Relaxed structures from a DFT study of an O vacancy near the interface of Al2O3 on In-terminated InP(001)

They can include metastable forms and reference structures, such as a clean host or a free molecule. Learned potentials proposed many of the starting structures, and made any amorphous part.

A periodic cell (Al116H4In112O195P96, charge +2), relaxed in HSE06:
523
Lattice="11.8136 11.8136 0 -11.8136 11.8136 0 0.3338 0.4991 31.6408" pbc="T T T"
In -5.398 5.737 0.012
In -5.399 17.559 -0.003
O -3.929 10.83 0.119
O 7.874 10.811 0.106
In -11.316 11.946 0.078
In 0.512 11.943 0.089
In -2.854 14.897 0.147
In -2.846 3.086 0.165
In 2.746 3.342 0.234
In -0.335 6.336 0.173
In 2.738 15.157 0.23
In -0.353 18.154 0.169
In 6.076 11.835 0.449
In -5.734 11.839 0.458
In -2.887 9.233 0.931
In 8.924 9.234 0.945
In -8.886 9.095 0.98
In 2.942 9.087 0.978
P 4.531 4.745 1.56
P 4.527 16.557 1.564
P -1.51 4.654 1.697
P -4.383 13.585 1.71
P 7.429 13.579 1.707
P -1.52 16.467 1.692
P 1.561 1.709 1.811
P 1.375 7.411 1.839
P -4.482 7.477 1.78
P 7.327 7.475 1.783
P 1.562 13.528 1.817
P 1.364 19.228 1.839
P -1.159 10.767 1.876
P 10.654 10.769 1.879
P -7.259 10.615 2.044
P 4.557 10.617 2.045
In -5.894 15.08 3.15
In 5.919 15.079 3.148
In 0.032 3.194 3.18
In 3.079 6.069 3.219
In -2.826 12.121 3.216
In 8.986 12.122 3.22
In 0.025 15.011 3.179
In 3.075 17.887 3.219
In -2.943 6.086 3.262
In 0.072 9.102 3.32
In -2.948 17.897 3.264
In 0.07 20.917 3.329
In -5.821 8.979 3.374
In 5.992 8.98 3.376
In -8.819 12.141 3.381
In 2.995 12.142 3.381
P -4.397 4.623 4.739
P 1.575 4.607 4.684
P -1.418 7.567 4.717
P -4.284 10.554 4.685
P 7.53 10.555 4.686
P -7.245 13.576 4.742
P 4.571 13.576 4.74
P -4.401 16.435 4.745
P 1.572 16.423 4.684
P -1.422 19.381 4.721
P -1.406 1.766 4.751
P -7.362 7.566 4.788
P 4.451 7.563 4.785
P -10.224 10.548 4.795
P 1.588 10.545 4.787
P -1.408 13.578 4.751
In 0.07 0.237 6.193
In -2.888 3.193 6.229
In 3.041 3.176 6.212
In -5.827 6.11 6.227
In 0.113 6.111 6.165
In 5.98 6.109 6.229
In -2.848 9.074 6.198
In 8.961 9.075 6.202
In -5.777 12.025 6.171
In 0.071 12.046 6.188
In 6.037 12.028 6.17
In -2.89 15.002 6.231
In 3.045 14.991 6.208
In 0.11 17.924 6.167
In -8.768 9.086 6.275
In 3.042 9.085 6.266
P 1.578 1.683 7.681
P 4.518 4.63 7.704
P -1.363 4.652 7.675
P -4.325 7.597 7.676
P 1.564 7.58 7.692
P 7.478 7.6 7.675
P -1.371 10.541 7.676
P 10.439 10.546 7.678
P -7.245 10.561 7.693
P 4.564 10.561 7.679
P -4.323 13.481 7.7
P 1.588 13.487 7.668
P 7.49 13.489 7.695
P 4.526 16.443 7.7
P -1.367 16.462 7.675
P 1.565 19.39 7.696
In 0.103 3.16 9.149
In -2.825 6.135 9.147
In 3.072 12.022 9.149
In 0.113 14.962 9.131
In -2.839 17.945 9.138
In 3.055 6.115 9.157
In -5.777 9.07 9.166
In 0.097 9.065 9.158
In 6.018 9.074 9.16
In -8.751 12.024 9.151
In -2.828 12.009 9.162
In 8.977 12.017 9.159
In -5.802 14.967 9.156
In 6.018 14.973 9.161
In 3.063 17.922 9.157
In 0.086 20.873 9.153
P -1.351 1.673 10.644
P -4.287 4.641 10.62
P 1.577 4.644 10.632
P -7.237 7.555 10.628
P 4.559 7.564 10.632
P -10.244 10.542 10.621
P 1.577 10.549 10.623
P 7.513 10.53 10.635
P -7.266 13.488 10.642
P -1.322 13.468 10.63
P 4.555 13.488 10.635
P 1.588 16.435 10.613
P -4.303 16.451 10.614
P -1.34 7.571 10.66
P -4.277 10.517 10.652
P -1.363 19.386 10.651
In 3.04 9.035 12.045
In -2.793 14.979 12.049
In 3.041 20.829 12.025
In -2.809 3.18 12.098
In 3.064 3.174 12.069
In -5.727 6.114 12.125
In 8.963 9.04 12.111
In -2.785 9.058 12.139
In -5.748 12.022 12.085
In 6.075 12.042 12.095
In 11.907 11.987 12.131
In 3.069 14.971 12.077
In -5.755 17.921 12.113
In 0.111 17.873 12.103
In 0.126 6.09 12.152
In 0.144 12.015 12.16
P -7.267 10.479 13.453
P 4.548 10.51 13.451
P -4.218 13.495 13.534
P 4.603 16.397 13.549
P 1.606 19.354 13.549
P 1.577 1.727 13.567
P -4.204 7.541 13.634
P 1.599 7.596 13.614
P -1.318 10.512 13.646
P 10.408 10.511 13.617
P 7.554 13.537 13.589
P 1.604 13.559 13.611
P -7.243 16.411 13.578
P -1.331 16.38 13.609
P -4.259 19.348 13.637
P -1.326 4.588 13.656
In -5.727 9.112 14.934
In 6.011 9.094 14.941
In -8.728 11.984 14.854
In 3.172 12.041 14.91
In 3.105 6.107 15.005
In -5.702 14.937 14.984
In 3.105 17.85 14.964
In 0.032 20.725 15.006
In -2.749 12.073 15.085
In 8.975 12.051 15.099
In 6.057 14.969 15.09
In -2.785 17.81 15.115
In 0.065 3.049 15.152
In -2.703 6.096 15.187
In 0.13 9.024 15.173
In 0.085 14.934 15.191
P 1.509 22.383 16.265
P -4.424 10.702 16.433
P 1.693 10.66 16.421
P 7.273 10.713 16.441
P -6.978 13.132 16.357
P 4.738 19.274 16.376
P 4.661 7.519 16.472
P 4.739 13.291 16.499
P 1.635 4.603 16.573
P -4.268 16.309 16.629
P 7.575 16.38 16.634
P 1.621 16.533 16.553
P -1.22 13.32 16.718
P -1.292 19.217 16.674
P -1.138 7.424 16.762
P 10.535 13.349 16.754
In -8.404 14.843 17.282
In 3.094 20.789 17.345
In -2.859 9.072 17.53
In 8.82 9.071 17.492
In 3.066 14.755 17.605
In 3.265 9.158 17.752
In -5.39 18.178 17.908
In -5.361 6.405 17.972
In -2.811 14.707 18.124
In -0.146 23.167 18.07
In 8.96 14.811 18.166
In 0.665 12.06 18.338
O 1.585 8.056 18.402
In -5.592 12.063 18.44
In 0.565 18.098 18.353
O 1.467 19.953 18.423
In 0.945 6.118 18.529
In 6.197 12.14 18.483
O -4.392 8.08 18.62
O 7.279 8.112 18.625
O 9.838 10.523 18.639
O 1.528 13.899 18.79
O -7.521 15.188 19.081
O -8.592 9.999 19.19
O -4.008 13.241 19.163
O 7.842 13.3 19.193
O 4.372 15.126 19.178
H -2.124 4.023 19.35
O -3.142 10.276 19.287
H -2.21 15.824 19.295
O 2.19 10.492 19.408
O 4.761 9.564 19.584
O 2.98 5.978 19.68
O 3.283 17.845 19.666
Al 1.648 21.15 19.708
Al 1.154 9.057 19.764
O 7.322 10.652 19.812
O 4.44 12.35 19.825
O -7.369 12.548 19.757
Al 4.316 4.88 19.937
O 5.763 5.903 19.884
Al 6.478 9.119 19.855
Al -4.54 9.286 19.921
O -5.941 10.366 19.88
O 0.58 16.552 19.866
O 0.529 22.462 19.882
O 0.508 4.525 19.994
O -0.551 9.339 19.954
Al 4.498 16.664 19.981
O 5.988 17.653 19.95
Al 9.063 10.752 20.184
O -0.298 11.805 20.163
Al 1.058 14.857 20.19
Al -1.756 10.717 20.327
Al 3.679 10.816 20.328
Al -7.615 10.889 20.331
Al 0.894 2.969 20.566
O -0.218 18.985 20.603
O -0.048 7.017 20.657
Al 4.299 14.035 20.722
Al -7.396 14.108 20.704
O -0.596 2.26 20.996
Al -3.868 13.281 20.954
Al 7.821 13.347 20.984
O -0.419 14.344 21.013
O 2.21 8.436 21.08
O 6.14 14.057 21.132
O -5.558 14.195 21.117
Al 3.001 18.685 21.137
O 2.219 20.234 21.104
O 2.429 2.749 21.215
Al 2.845 6.838 21.197
O 2.518 14.815 21.196
O -2.444 21.148 21.19
O 9.491 12.139 21.303
O -2.335 12.301 21.343
Al 0.312 17.486 21.332
Al 0.269 5.546 21.437
O -4.698 8.224 21.381
O 6.828 8.175 21.368
Al 5.955 6.624 21.518
Al -5.699 6.738 21.516
Al -0.945 8.377 21.489
O -7.407 15.868 21.483
O -2.361 9.587 21.595
O 4.656 15.893 21.588
Al -1.008 20.171 21.606
O -3.234 14.907 21.729
O 8.417 14.898 21.723
Al -0.477 12.656 21.803
O -8.636 10.712 21.952
Al -1.719 3.275 22.148
O 4.321 6.815 22.133
O 3.095 10.687 22.055
O -4.573 12.059 22.14
O 1.982 17.537 22.096
O 4.458 18.758 22.123
O 1.922 5.616 22.168
O 7.243 12.106 22.212
Al 11.152 12.657 22.192
Al -1.52 15.148 22.155
Al -4.898 15.478 22.195
Al 6.479 15.56 22.158
O 4.165 13.049 22.344
O -7.555 13.074 22.326
O -1.036 4.876 22.413
O -0.976 16.824 22.378
Al 8.243 8.523 22.538
O -5.021 17.233 22.515
Al 2.951 4.066 22.581
O -2.026 7.402 22.607
Al 2.059 9.299 22.646
O -10.71 12.664 22.646
O 1.18 12.768 22.579
Al 2.951 15.951 22.565
O 6.807 17.293 22.566
O 0.201 21.012 22.602
Al 2.077 21.146 22.618
Al -3.425 8.594 22.687
O 0.241 9.111 22.652
O -2.082 19.275 22.704
Al -8.986 12.201 22.908
Al -5.905 12.943 22.863
Al 5.824 12.946 22.853
Al -2.913 11.555 23.013
Al 2.776 12.178 23.029
Al 8.753 11.582 23.127
O -1.03 11.508 23.221
O -1.016 2.236 23.407
O 10.628 11.457 23.408
O -0.887 14.174 23.474
O -5.316 14.513 23.604
O 6.347 14.54 23.602
O 1.493 3.682 23.746
Al -1.71 6.067 23.689
O 8.412 9.936 23.686
Al -1.693 17.889 23.705
O 2.76 8.085 23.768
O 1.539 15.58 23.76
O 2.787 19.942 23.751
O 4.034 4.705 23.875
O -3.348 10.016 23.855
O 4.051 16.596 23.864
Al 3.689 6.533 23.99
O -4.259 7.731 24.034
O 7.485 7.696 23.967
Al -0.132 10.246 23.988
Al 0.963 13.896 23.982
Al 3.745 18.413 23.971
Al -0.137 22.036 24.031
Al 1.086 1.988 24.078
O -3.049 12.948 24.172
O 8.659 12.981 24.236
Al -4.745 17.84 24.243
O 1.675 22.124 24.238
Al -4.739 6.067 24.271
O 1.687 10.323 24.256
O -3.02 16.99 24.402
O -3.013 5.214 24.458
O -9.068 13.031 24.522
O -0.2 6.353 24.583
O -5.743 12.271 24.601
O 6.016 12.277 24.604
O 2.714 13.051 24.578
O -0.185 18.202 24.6
O 5.22 6.848 24.809
Al -4.541 13.543 24.846
O 5.254 18.71 24.836
Al 1.065 5.096 24.861
Al 7.142 13.618 24.866
Al 1.107 16.954 24.867
Al -1.599 13.49 25.126
Al 8.101 8.932 25.211
Al 2.307 8.958 25.247
Al 10.152 13.464 25.166
Al 2.319 20.766 25.242
Al -3.7 8.984 25.293
O 0.145 1.448 25.431
O 2.502 5.939 25.364
O -0.898 9.576 25.417
O 0.181 13.282 25.437
Al -6.878 16.319 25.379
Al 4.924 16.348 25.382
O -5.148 16.577 25.41
O 6.659 16.593 25.42
O 2.534 17.816 25.378
O -0.925 21.349 25.426
O 6.289 9.578 25.53
O -5.512 9.588 25.587
O -2.427 7.593 25.749
O -2.459 19.356 25.695
Al -3.421 4.166 25.917
Al -0.528 7.778 25.89
Al -3.401 15.962 25.903
Al -0.524 19.575 25.891
O -1.709 3.338 25.975
Al 5.335 8.173 26.015
O -1.689 15.176 25.989
Al -6.47 8.193 26.065
Al 5.998 11.237 26.072
Al -5.788 11.252 26.077
Al -8.175 13.18 26.086
Al 3.619 13.199 26.095
O -7.276 14.743 26.123
O 4.544 14.763 26.128
O 3.654 8.732 26.333
O -4.066 14.335 26.271
O 7.708 14.357 26.293
O 3.654 20.571 26.344
O 0.95 4.262 26.43
O 1.165 8.309 26.386
O 0.972 16.126 26.443
O 1.164 20.138 26.381
O -2.152 12.309 26.507
O 9.64 12.287 26.514
O -7.307 11.794 26.748
O 8.514 9.712 26.818
O 4.493 11.801 26.763
O -3.28 9.742 26.892
Al -1.607 10.545 26.896
Al 10.18 10.519 26.9
Al 0.662 0.981 27.025
O 4.413 5.306 26.978
Al 0.688 12.804 27.015
O 4.424 17.137 26.992
Al 2.537 5.072 27.135
O -0.784 6.532 27.201
Al -2.548 6.66 27.244
O -5.306 7.462 27.235
O 6.486 7.453 27.198
O 0.187 11.188 27.239
Al -0.459 15.421 27.246
Al 2.549 16.916 27.154
O -0.803 18.366 27.208
Al -2.568 18.466 27.221
O 0.169 22.988 27.224
Al -0.494 3.607 27.252
O -9.499 13.232 27.291
O 2.327 13.254 27.331
O -4.935 12.109 27.414
O 6.867 12.099 27.401
O -3.261 16.882 27.435
O -3.239 5.071 27.453
Al -3.446 13.129 27.625
Al 8.341 13.125 27.628
Al 2.535 8.081 27.743
Al 2.535 19.91 27.744
Al -7.073 15.452 27.889
Al 4.749 15.461 27.892
O -0.364 2.007 28.044
O 1.864 6.418 28.092
O -0.336 13.827 28.052
O 1.858 18.257 28.109
Al 5.489 6.33 28.239
Al 7.588 8.877 28.205
O 2.997 3.774 28.338
Al -4.201 8.885 28.253
Al 5.501 18.147 28.255
O -1.049 9.444 28.416
O 3.013 15.614 28.36
O -1.077 21.261 28.409
O 4.094 7.537 28.517
O 4.105 19.367 28.51
Al 0.215 6.14 28.567
O -5.779 9.694 28.605
O 6.01 9.689 28.556
Al -6.47 12.163 28.559
Al 5.327 12.164 28.55
O -6.992 13.88 28.612
O 4.83 13.888 28.618
O -5.735 16.449 28.626
O 6.095 16.45 28.631
Al 0.206 17.963 28.566
O -3.042 19.314 28.625
O -3.02 7.5 28.658
O -0.184 4.436 28.822
O 1.956 9.532 28.838
Al 0.365 10.379 28.772
O -3.331 14.517 28.776
O 8.507 14.514 28.775
O -0.181 16.258 28.821
O 1.937 21.35 28.838
Al 0.344 22.19 28.767
Al -8.808 13.726 28.936
Al -4.006 16.089 28.918
Al 7.82 16.086 28.929
Al 3.014 13.745 28.958
O -2.633 12.16 29.059
O 9.159 12.151 29.052
O -8.174 11.943 29.33
O 3.64 11.956 29.35
Al -1.172 13.051 29.441
Al 10.61 13.055 29.441
Al -6.69 8.559 29.549
Al 5.122 8.558 29.531
Al -1.845 8.423 29.676
O -3.381 9.568 29.745
O 8.4 9.561 29.701
Al -1.879 20.232 29.663
O -0.38 7.125 29.813
O -0.407 18.942 29.81
O -5.755 7.096 29.925
O 6.071 7.103 29.903
O -0.043 11.722 29.905
O -0.065 23.536 29.892
Al -8.844 10.503 29.958
Al 2.981 10.504 29.962
Al -3.794 11.23 30.009
Al 8.002 11.215 29.999
O -5.399 12.034 30.039
O 6.404 12.024 30.029
O 1.676 2.138 30.122
O 1.686 13.971 30.147
Al 0.535 3.499 30.185
Al 0.532 15.323 30.187
O -3.746 4.845 30.632
O -3.751 16.667 30.62
O -0.948 2.509 30.731
O -7.696 9.368 30.688
O 4.136 9.372 30.685
O -0.947 14.328 30.727
H -7.6 14.887 30.8
H 4.222 14.886 30.813
O 1.265 4.739 31.193
O 1.258 16.565 31.198
O -1.466 8.47 31.421
O -9.733 10.835 31.424
O 2.09 10.826 31.43
O -1.499 20.288 31.407
